Calculated properties

formula, symmetry, method, remark, bulk modulus [GPa]
monoclinic MgPb₂SnSe₄, C2/m, PET-MAD-S 1.6 (machine-learned potential), -, 50
monoclinic YAu₆Al, C2/m, DFT-PBEsol, -, 138
hexagonal ZrCuAl, P6̄2m, EAM (force field), doubtful: it relaxed to a cell whose proportions differ from the given one's by over 8%, 118
monoclinic Ag₃Sc₂AlO₆, C2/m, MACE-MPA-0+D3(BJ) (machine-learned potential), -, 139